Simulation summary

| crystal | space group | system | theory | result | expt. |
|---|---|---|---|---|---|
| ordered In1.25Ga0.25Al0.5O3 | P1 | (100)-plane biaxial strain: +3% | DD-r2SCANH | theoretical smallest valence-to-conduction band gap at the same k-point 4.482 eV | - |
| Pb3SnSeTe3 | R3m | - | DFT-HSE06 | theoretical smallest valence-to-conduction band gap at the same k-point 0.697 eV | - |
| LiBiS2 | R-3m | -1.5% biaxial strain in the (0001) plane | DFT-r2SCAN | theoretical smallest valence-to-conduction band gap at the same k-point 1.864 eV | - |
| RbPtO6I | P312 | on the lattice of KPtO6I | DFT-HSE06 | theoretical smallest valence-to-conduction band gap at the same k-point 3.864 eV | - |
| InGaB2N4 | Amm2 | - | DFT-r2SCAN | theoretical smallest valence-to-conduction band gap at the same k-point 2.234 eV | - |
| MgCdZnTe3 | R3m | - | DFT-HSE06 | theoretical smallest valence-to-conduction band gap at the same k-point 1.959 eV | - |
| chalcostibite CuSbS2 | Pnma | +1.2% biaxial strain in the (100) plane | N12-SX | theoretical smallest valence-to-conduction band gap at the same k-point 1.522 eV | unstrained CuSbS2 (Pnma): smallest direct gap 1.6 eV (300 K, optical absorption) |
| ordered In0.2Al0.8Sb0.2As0.8 | Imm2 | +1.5% (001) biaxial strain, out-of-plane dimension fixed | DFT-HSE06 | theoretical smallest valence-to-conduction band gap at the same k-point 1.547 eV | - |
| Sc2Se3 | P-3m1 | on the lattice of Sc2S3 | mBEEF | theoretical smallest valence-to-conduction band gap at the same k-point 2.031 eV | unstrained Sc2Se3 (Fddd): band gap 2.13 eV |
| Ag2BaGeSSe3 | P1 | - | r2SCAN+D3(BJ) | theoretical smallest valence-to-conduction band gap at the same k-point 0.868 eV | - |
| ordered Mg0.5Zn0.5SiSb1.5P0.5 | P1 | - | DFT-HSE06 | theoretical smallest valence-to-conduction band gap at the same k-point 1.337 eV | - |
| AlGaN2 | R3m | +1.6% biaxial strain in the (0001) plane | M06-HF | theoretical smallest valence-to-conduction band gap at the same k-point 10.32 eV | - |
| SnMgSe2 | P63mc | - | rVV10 | theoretical smallest valence-to-conduction band gap at the same k-point 1.401 eV | - |
| stannite-type HgCu2SiTe4 | - | - | DFT-r2SCAN | theoretical smallest valence-to-conduction band gap at the same k-point 0.315 eV | - |
| Ti4Pt4In2BiSb | I-4 | - | DFT-HSE06 | theoretical smallest valence-to-conduction band gap at the same k-point 1.222 eV | - |
| rocksalt lithium fluoride | - | +1.6% (110) biaxial strain, out-of-plane dimension fixed | DFT-PBEsol | theoretical smallest valence-to-conduction band gap at the same k-point 8.764 eV | unstrained LiF (Fm-3m): band gap 14.4 eV |
| KTaF6 | Fm-3m | - | DFT-PBEsol | theoretical smallest valence-to-conduction band gap at the same k-point 6.636 eV | - |
| Sc2OSeF2 | R-3m | - | DFT-HSE06 | theoretical smallest valence-to-conduction band gap at the same k-point 2.945 eV | - |
| hafnium zirconium sulfide Hf2ZrS6 | Cm | uniaxial strain ε = -1% along [100] | DFT-HSE06 | theoretical smallest valence-to-conduction band gap at the same k-point 1.970 eV; strain-induced change in total energy 0.570 meV atom⁻¹; uniaxial normal stress (compression negative) -0.800 GPa | - |
| potassium rubidium sulfide KRbS | P4_2/mmc | - | DSH | theoretical smallest valence-to-conduction band gap at the same k-point 4.420 eV | - |
| sodium calcium phosphide NaCaP | P4/nmm | - | DFT-HSE06 | theoretical smallest valence-to-conduction band gap at the same k-point 2.176 eV | - |
| ordered CaTiSn0.5Si0.5O5 | C2 | +2.25% (010) biaxial strain, out-of-plane dimension fixed | DFT-PBEsol | theoretical smallest valence-to-conduction band gap at the same k-point 2.677 eV | - |
| Mg2Zn2S3Te | Amm2 | at 1 GPa | DD-r2SCANH | theoretical smallest valence-to-conduction band gap at the same k-point 2.679 eV | - |
| Rb3ClI2 | P-3m1 | - | TM | theoretical smallest valence-to-conduction band gap at the same k-point 3.889 eV | - |